intermetallic Y6RuPd5 [Cmmm]
functional: r²SCAN
calculated E_gap: 0.0 eV